Calculated properties

[PBEsol ΔSCF on r2SCAN+rVV10 geometries] hydroxylated w-ZnO(0001) with a bridging OH coverage of 5.6 nm⁻², surface Zn atom (bonded to 4 O; 1.3 Å below the adsorbate-free surface's top heavy atom; one of 3 alike) beside intact adsorbed Mo(CO)6, surface coverage 0.92 nm⁻² (remark: its lab check passed, but had no case like this; the slab has an unscreened polarization field; the slab's own field lowers the top's lines by roughly 0.2 eV against the substrate's; a bond of the surface opens): core-level Zn 2p3/2 binding-energy shift (relative to the substrate's own line) = 0.32 eV